With r2SCAN, we obtain for Hg3BeS4 (I-42m) a shear modulus of 22.3 GPa, a Young's modulus of 60.2 GPa, a Poisson ratio of 0.35, a density of 6.84 g/cm³, a hydrostatic bulk modulus of 66.8 GPa and a universal anisotropy index of 0.76.

With r2SCAN, we obtain for Y3Cu4Ge2 (P-62m) a shear modulus of 49.3 GPa, a Young's modulus of 126 GPa, a Poisson ratio of 0.28, a density of 6.72 g/cm³, a hydrostatic bulk modulus of 94.9 GPa and a universal anisotropy index of 0.58.

With r²SCAN+rVV10, we obtain for Sr2ZnBiAs (P21/m) a shear modulus of 18.5 GPa, a Young's modulus of 47.1 GPa, a Poisson ratio of 0.27, a density of 5.53 g/cm³, a hydrostatic bulk modulus of 32.6 GPa and a universal anisotropy index of 1.2.

Calculations on RhPt2 (Immm) with r2SCAN yield a shear modulus of 98.5 GPa, a Young's modulus of 261 GPa, a Poisson ratio of 0.32, a density of 18.3 g/cm³, a hydrostatic bulk modulus of 246 GPa and a universal anisotropy index of 0.56.

Calculations on Ti5AlTe2 (I4/mcm) with r2SCAN yield a shear modulus of 61.1 GPa, a Young's modulus of 157 GPa, a Poisson ratio of 0.29, a density of 6.12 g/cm³, a hydrostatic bulk modulus of 122 GPa and a universal anisotropy index of 0.21.

Calculations on TaO(AsO4) (Pnma) with r2SCAN yield a shear modulus of 44.2 GPa, a Young's modulus of 118 GPa, a Poisson ratio of 0.34, a density of 5.05 g/cm³, a hydrostatic bulk modulus of 121 GPa and a universal anisotropy index of 1.2.

Calculations on Sc2Ir2Zn (Immm) with r2SCAN yield a shear modulus of 43.2 GPa, a Young's modulus of 118 GPa, a Poisson ratio of 0.37, a density of 10.2 g/cm³, a hydrostatic bulk modulus of 148 GPa and a universal anisotropy index of 1.0.

Calculations on Zr6PdPt (I4/mmm) with r2SCAN yield a shear modulus of 49.5 GPa, a Young's modulus of 131 GPa, a Poisson ratio of 0.32, a density of 8.52 g/cm³, a hydrostatic bulk modulus of 118 GPa and a universal anisotropy index of 0.84.

With r2SCAN, we obtain for Cu2AlS3 (Imm2) a shear modulus of 30.5 GPa, a Young's modulus of 81.9 GPa, a Poisson ratio of 0.34, a density of 3.83 g/cm³, a hydrostatic bulk modulus of 86.1 GPa and a universal anisotropy index of 1.1.

Calculations on MgCo3Al2 (P4/mmm) with r2SCAN yield a shear modulus of 108 GPa, a Young's modulus of 249 GPa, a Poisson ratio of 0.15, a density of 5.87 g/cm³, a hydrostatic bulk modulus of 116 GPa and a universal anisotropy index of 0.42.

Calculations on Ba2V2Te2O11 (P2_1/m) with r2SCAN yield a shear modulus of 23.5 GPa, a Young's modulus of 60.1 GPa, a Poisson ratio of 0.28, a density of 4.83 g/cm³, a hydrostatic bulk modulus of 44.9 GPa and a universal anisotropy index of 0.57.

With r2SCAN, we obtain for ZnBe2Te3 (Cc) a shear modulus of 35.5 GPa, a Young's modulus of 87.9 GPa, a Poisson ratio of 0.24, a density of 5.27 g/cm³, a hydrostatic bulk modulus of 55.7 GPa and a universal anisotropy index of 0.41.

With r²SCAN+rVV10, we obtain for C12H12N6O4 (P-1) a shear modulus of 5.9 GPa, a Young's modulus of 15.6 GPa, a Poisson ratio of 0.32, a density of 1.55 g/cm³, a hydrostatic bulk modulus of 12.8 GPa and a universal anisotropy index of 3.3.

Calculations on In4B6O15 (R3) with r2SCAN yield a shear modulus of 36.8 GPa, a Young's modulus of 94.5 GPa, a Poisson ratio of 0.29, a density of 3.85 g/cm³, a hydrostatic bulk modulus of 62.4 GPa and a universal anisotropy index of 2.2.

With r2SCAN, we obtain for Pb5Al3F19 (I4cm) a shear modulus of 22.5 GPa, a Young's modulus of 57.4 GPa, a Poisson ratio of 0.27, a density of 6.62 g/cm³, a hydrostatic bulk modulus of 39.9 GPa and a universal anisotropy index of 0.82.

With r2SCAN, we obtain for MgPd4In (Cmmm) a shear modulus of 35.0 GPa, a Young's modulus of 96.9 GPa, a Poisson ratio of 0.38, a density of 9.82 g/cm³, a hydrostatic bulk modulus of 138 GPa and a universal anisotropy index of 7.6.

Calculations on Ca2PdAl3 (R-3m) with r2SCAN yield a shear modulus of 49.8 GPa, a Young's modulus of 122 GPa, a Poisson ratio of 0.22, a density of 3.69 g/cm³, a hydrostatic bulk modulus of 72.9 GPa and a universal anisotropy index of 0.08.

Calculations on wurtzite-derived Mg2SbN3 with r2SCAN yield a shear modulus of 64.7 GPa, a Young's modulus of 165 GPa, a Poisson ratio of 0.28, a density of 4.35 g/cm³, a hydrostatic bulk modulus of 125 GPa and a universal anisotropy index of 0.02.

With r2SCAN, we obtain for Ca2Co2RhIr2B4 (Fmmm) a shear modulus of 84.3 GPa, a Young's modulus of 219 GPa, a Poisson ratio of 0.30, a density of 8.43 g/cm³, a hydrostatic bulk modulus of 179 GPa and a universal anisotropy index of 0.39.

With r2SCAN, we obtain for Sc2Nb2C3 (C2/m) a shear modulus of 122 GPa, a Young's modulus of 293 GPa, a Poisson ratio of 0.20, a density of 5.41 g/cm³, a hydrostatic bulk modulus of 159 GPa and a universal anisotropy index of 0.37.

With r2SCAN, we obtain for Mo6GaGe (Pm-3) a shear modulus of 130 GPa, a Young's modulus of 333 GPa, a Poisson ratio of 0.28, a density of 9.91 g/cm³, a hydrostatic bulk modulus of 248 GPa and a universal anisotropy index of 0.16.

With r2SCAN, we obtain for TiAl3-type Pd3Tl a shear modulus of 41.5 GPa, a Young's modulus of 114 GPa, a Poisson ratio of 0.37, a density of 13.2 g/cm³, a hydrostatic bulk modulus of 150 GPa and a universal anisotropy index of 1.5.

With r2SCAN, we obtain for Pb2(PO4)I (P2_1/c) a shear modulus of 15.3 GPa, a Young's modulus of 38.8 GPa, a Poisson ratio of 0.27, a density of 6.52 g/cm³, a hydrostatic bulk modulus of 25.9 GPa and a universal anisotropy index of 1.8.

With r2SCAN, we obtain for SrAg4Zn (P-6m2) a shear modulus of 24.9 GPa, a Young's modulus of 66.7 GPa, a Poisson ratio of 0.34, a density of 7.67 g/cm³, a hydrostatic bulk modulus of 68.6 GPa and a universal anisotropy index of 0.09.